DFT results

We ran PET-OMat-S+D3(BJ) (machine-learned potential) on beta-InSe (at 2 GPa) and found that its elastic modulus C44 is 13.50 GPa.